First-principles data

crystal, symmetry, theory, compression modulus [GPa]
Lu3In2P5, C2/m, SevenNet-l3i5 (machine-learned potential), 89
Ga2PAs, P3m1, WC, 76